First-principles data

SiC (4H polytype, (0001) surface, each top Si singly H-terminated), etch step (*C)3Si• + CH2F2(g) → (*C)3SiF + CH2F(g) (the dangling bond taking F from CH2F2), 0.98 nm² surface cell by transition-state theory on rev-vdW-DF2//r²SCAN+rVV10 (remark: r2SCAN+rVV10 missed its lab check on barriers; on the hexagonally stacked one of this polytype's two terraces; semilocal DFT tends to lower or remove radicals' barriers) → log10(r/s⁻¹) for barrier crossing per vacant site from the gas at 1 Torr and 25 °C -5.4, log10(r/s⁻¹) for barrier crossing per vacant site from the gas at 1 Torr and 250 °C -1.8, log10(r/s⁻¹) for barrier crossing per vacant site from the gas at 1 Torr and 600 °C 0.4, log10 of the forward rate constant (s⁻¹) at 25 °C, starting from the adsorbed reactant 2.8
amorphous oxide with a metal composition of In:Ga:Zn = 1:1:4, Zn atom (neighbours O at 1.92, 1.93, 1.99 and 2.11 Å; nearest metal Zn at 2.91 Å; 2.34 Å from the defect) at interstitial H (charge +1; as a hydroxyl; nearest metals Zn at 2.3 Å, Ga at 2.6 Å, Ga at 2.7 Å, In at 2.9 Å and Zn at 2.9 Å) by LAK on r²SCAN geometries (remark: such values missed their lab check; a learned potential made the glass) → zinc-67 quadrupolar coupling C_Q 24.4 MHz, quadrupole asymmetry parameter η 0.54
pristine Cu(111), surface Cu atom (bonded to 9 Cu, and to O of the adsorbate; 0.1 Å above the adsorbate-free surface's top heavy atom) beside intact adsorbed Si(OEt)4, coverage 0.67 × 10¹⁴ cm⁻² by r²SCAN+rVV10 → Cu-Cu bond length (min) 2.52 angstrom, maximum bond distance r_max(Cu–Cu) 2.57 angstrom, distance from surface Cu to the bonded O atom of the adsorbate 2.35 angstrom
hydroxylated (-111) surface of monoclinic HfO₂ with 2.3 terminal OH/nm² and 2.3 bridging OH/nm², band of the Hf-O stretch of OH bonded to Al and Hf (one mode per cell) at the reacting site after the step O-H* + AlEt3 → O-AlEt2* + C2H6, cell area 1.3 nm² by rev-vdW-DF2 (remark: not checked against measurements; the product may have lower forms) → infrared intensity I_⊥ (per cell, field perpendicular to the surface plane) 3.6 km/mol
CoSi2 (space group Fm-3m), Bi on Co's site, rich limits set by the pure elements or spontaneous vacancies, ignoring other compounds by optB86b-vdW on r²SCAN geometries (remark: not checked against measurements) → solution energy of Bi under Co-rich conditions, relative to bulk Bi 5.18 eV, solution energy of Bi under Si-rich conditions, relative to bulk Bi 3.84 eV
an extra Ir atom in amorphous Hf2Si2O5N2, charge -1, Fermi level at mid-gap, mean over cells' lowest sites by DFT (r2SCAN) (remark: not checked against measurements; a learned potential made the glass) → insertion energy relative to bulk Ir 2.91 eV, solution energy referenced to the isolated Ir atom -4.19 eV
clean Si(001)-(2×1) surface, band of the bend of GeH bonded to three Si (2 modes per cell) at the reacting site after the step NH3(g) → NH2* + H* (at neighbouring atoms of two dimers in one row (bare Ge and bare Ge)), cell area 2.4 nm² by DFT (PBEsol) (remark: not checked against measurements; the product may have lower forms; rough, from few k-points) → sum of the two in-plane components of the infrared intensity per cell 790 km/mol
single Ge atom adsorbed on clean NiAl(110) by transition-state theory on rev-vdW-DF2 with r²SCAN+rVV10's prefactor (remark: the same calculation in r2SCAN+rVV10 missed its lab check on barriers) → site-to-site jump frequency per path along the easiest direction at 25 °C 6.5e+06 s⁻¹, site-to-site jump frequency per path along the easiest direction at 100 °C 9.3e+07 s⁻¹, site-to-site jump frequency per path along the easiest direction at 250 °C 1.9e+09 s⁻¹, site-to-site jump frequency per path along the easiest direction at 400 °C 1e+10 s⁻¹
single Ag atom adsorbed on monolayer 1T-HfS₂ by r²SCAN+rVV10 (remark: may depend on the cell and k-mesh) → d(ad–S), shortest, most stable site 2.56 angstrom, adsorption height at the most stable site, measured from the clean surface's topmost atom 1.43 angstrom, Bader charge q in the most favorable site 0.54 e, absolute Hirshfeld spin moment of the adatom at its most stable site 0.00 μ_B
hydroxylated α-Al2O3(1-102), with 4.1 terminal OH and 4.1 bridging OH per nm², recoil ejection of Al(OH) from the surface, single trajectory, recoil energy 20.88 eV, whole Al(OH) group kicked along the outward surface normal, 5 Al–O bonds to the surface, group's Al atom 2.26 Å below the topmost atom, 1.22 nm² cell, 0 K by r²SCAN molecular dynamics → magnetic moment summed over the atomic spheres of the Al(OH) at 5.63 fs 0.00 μ_B, magnetic moment summed over the atomic spheres of the Al(OH) at 11.48 fs 0.00 μ_B, magnetic moment summed over the atomic spheres of the Al(OH) at 17.89 fs 0.00 μ_B, magnetic moment summed over the atomic spheres of the Al(OH) at 25.24 fs 0.00 μ_B, magnetic moment summed over the atomic spheres of the Al(OH) at 32.32 fs 0.00 μ_B, magnetic moment summed over the atomic spheres of the Al(OH) at 42.82 fs 0.32 μ_B
RuAl(001)/KNbO₃(001)/RuAl(001) capacitor (P4mm film, Ru-terminated electrodes) under short-circuit boundary conditions, 16 cation layers, NbO₂ below, KO above, CsCl-type RuAl lattice-matched to the film, abrupt interfaces, monodomain, polarization oriented toward the top interface by r²SCAN+rVV10 (remark: not checked against measurements; the electrode is strained by up to 5.8%; sensitive to the k-mesh; carriers spilled into the film in r2SCAN+rVV10, so barriers and fields reflect a pinned band edge, not the interface) → electric flux density D at mid-thickness of the film 25.5 μC cm⁻²
a-Ga₂O₃, O atom (bonded to 3 Ga; 3.02 Å from the defect) at interstitial H (charge -1; as H on metal; nearest metals Ga at 1.5 Å, Ga at 2.4 Å, Ga at 3.1 Å, Ga at 3.2 Å and Ga at 3.3 Å) by DFT (r2SCAN) (remark: not checked against measurements; a learned potential made the glass; usually not the lowest form at this charge; without the cell's charged background, about 0.2 eV higher per unit of positive charge; with the core hole its sign may differ) → O 1s binding energy shift in the initial-state approximation, relative to the O mean in the pristine film -0.58 eV, initial-state O 1s core-level binding energy shift relative to the same atom in the defect-free structure -0.13 eV
beta-Si3N4 (space group P63/m), B on Si's site, neutral, 1 unpaired electron, 1e20 defects/cm³ by r²SCAN + T-matrix and Boltzmann transport (remark: this method missed its lab check; leaves out scattering by the defect's spin or reorientation; this method makes the pure crystal's conductivity far too high) → average defect scattering rate of 2 THz phonons from the force-constant difference alone 0.14 ns⁻¹, average defect scattering rate of 3 THz phonons from the force-constant difference alone 1.1 ns⁻¹, average defect scattering rate of 4 THz phonons from the force-constant difference alone 2.5 ns⁻¹, average defect scattering rate of 6 THz phonons from the force-constant difference alone 54 ns⁻¹, average defect scattering rate of 8 THz phonons from the force-constant difference alone 72 ns⁻¹, average defect scattering rate of 12 THz phonons from the force-constant difference alone 70 ns⁻¹
bare Mo(110) surface, band of the Si-C stretch of CH3 bonded to Si (one mode per cell) at the reacting site before the step Cl* + SiMe3* → SiMe3Cl (earlier: SiMe3Cl dissociates at its bond to Cl), cell area 1.1 nm² by DFT (PBEsol) (remark: such values missed their lab check in r2SCAN+rVV10) → harmonic vibrational frequency 650 1/cm
amorphous SiO₂ sandwiched between Mo(110) electrodes with 1.8 additional O atoms/nm², Mo atom (bonded to 1 O at 2.38 Å, 1 B at 2.44 Å and 9 Mo at 2.61 to 3.19 Å; bonded to the added B; in the electrode's outer plane) at interstitial B (1.7 Å into the amorphous SiO2 from the electrode's outer plane) in a stack by LAK ΔSCF on r²SCAN geometries (remark: atoms' shifts narrowly missed their lab check; one small model of the interface; the stack has a lower, rebuilt form; includes a wider rearrangement of the stack) → XPS binding-energy shift of Mo 3d from the same atom's defect-free value -0.30 eV
Cr segregated to the coincidence interface between Mo(001) and TiN(001), one solute atom per 0.79 nm², with TiN strained -0.7% and -0.7% to fit a 8:9 surface-cell match at 45° rotation by DFT (r2SCAN) (remark: not checked against measurements; an idealized interface, with no sites tried inside the TiN) → E_seg,FS (solute, bulk Mo substitutional site to Mo fracture surface, negative if bound) -0.92 eV
sphalerite SeZn, Al–N complex (Al_Zn–N_Se), charge 0, C3v symmetry, local vibrational mode: the 2nd highest of 4, 2-fold degenerate by PBEsol at r²SCAN's lattice → vibrational wavenumber in the harmonic approximation using a cell with 64 sites and a single k point 471 1/cm
Sn on the Co sublattice at the coincidence-matched interface of Si-terminated CoSi₂(111) and bilayer graphene, one solute atom per 1.10 nm², matched at 3:7 surface cells, rotated by 10.9°, graphene strained by 0.1% and 0.1% by r²SCAN+rVV10 (remark: not checked against measurements; an idealized interface, with no sites tried inside the graphene) → ΔE_FS of a substitutional solute, bulk CoSi₂ site to CoSi₂ fracture surface (negative if bound) -3.05 eV
Ir in place of one Al atom 4.0 Å below the Al-terminated Al3Ta(110) surface by RPBE on rescaled rev-vdW-DF2 geometries (remark: the same calculation in rev-vdW-DF2 missed its lab check on pure metals) → substitution energy of Ir for Al relative to bulk Ir and bulk Al 0.48 eV
substitutional tantalum on an ruthenium site in a-Ru₇₂B₂₈, arithmetic mean over sites by PBEsol on r²SCAN geometries (remark: the same calculation in r2SCAN missed its lab check; a learned potential made the glass; some hops differ from the host atom's; only 2 sites gave a value; sites were chosen for an easy hop of the host's atom) → Q − Q_self for the vacancy hop, with Ru as the self-diffusing atom (barrier difference less binding) -0.54 eV
Ge(111), with one Br on each top Ge atom, etch step (*Ge)3GeBr + H(g) → (*Ge)2GeHBr + *Ge• (H• breaking the Ge-Ge back bond), 1.25 nm² cell by r²SCAN+rVV10 → length of the new germanium–hydrogen bond in the reaction product 1.54 angstrom
initially bare α-MoO3(010), after replacing 1.5 O per nm² by S, reaction O(surface) + 1/2 S2(g) → S(surface) + 1/2 O2(g), 1.29 nm² surface cell by r²SCAN+rVV10 (remark: not checked against measurements; the slab may be too thin) → mean differential reaction energy over the range from zero to this coverage 1.54 eV
hexagonal La₂O₃ (space group P-3m1), Ti substitutional on La, charge 0, spin 1/2, about Cs symmetry, nucleus: O with 1 Ti at 1.91 Å and 3 La at 2.50 to 2.58 Å, 1.91 Å from the atom with the most spin, mean of 2 alike by PBEsol on HSE06 geometries → isotropic hyperfine interaction with the oxygen-17 nucleus 3.33 MHz, electron–nuclear dipolar coupling constant T for ¹⁷O (A∥ = A_iso + 2T) -0.67 MHz, eQV_zz/h at the ¹⁷O nucleus -0.31 MHz, atomic spin population (Voronoi partitioning) 0.001 electrons
gaseous Y(iPr)Cl2, name: dichloro(isopropyl)yttrium by G0W0@ωB97X-D3(BJ)//ωB97X-D3(BJ) (remark: not checked against measurements) → ionization energy of occupied level 13, counted from the highest, degenerate levels grouped 23.1 eV, ionization energy of occupied level 14, counted from the highest, degenerate levels grouped 23.5 eV, ionization energy of occupied level 15, counted from the highest, degenerate levels grouped 25.1 eV, ionization energy of occupied level 16, counted from the highest, degenerate levels grouped 33.0 eV